Calculated properties

| Crystal | Symmetry | Method | Cell volume per atom [Å3/atom] |
|---|---|---|---|
| orthorhombic Sn3Cd5Ge2N10 | Pna2_1 | r2SCAN meta-GGA | 14.6 |